DFT results

When a zinc-for-aluminum substitution (Zn_Al) in cubic aluminum phosphide (q = -1) is calculated with r²SCAN, the Zn self-force constant (same in all directions) is 7.1 eV/Å². When a zinc-for-gallium substitution (Zn_Ga) in gallium antimonide (GaSb) (q = -1) is calculated with r²SCAN, the Zn self-force constant (same in all directions) is 6.1 eV/Å². We ran r²SCAN on interstitial Zn in zinc-blende AlAs in F-43m (charge +2) and found that its Zn self-force constant (same in all directions) is 5.3 eV/Å².